DFT results

r2SCAN run on Hf2SnC MAX phase (P63/mmc) finished: unscreened plasma energy of free electrons = 5.27 eV, least unscreened plasma energy over polarisations = 3.88 eV, lowest plasmon = 18.11 eV, sunlight absorbed by an opaque piece = 46 %, daylight through a 10 nm film = 28 %, width of hyperbolic range = 0.00 eV
r2SCAN run on orthorhombic Co₂TaSc₂ (No. 71) finished: elastic constant (C44) = 26.2 GPa, elastic constant (C55) = 54.5 GPa, elastic constant (C66) = 52.6 GPa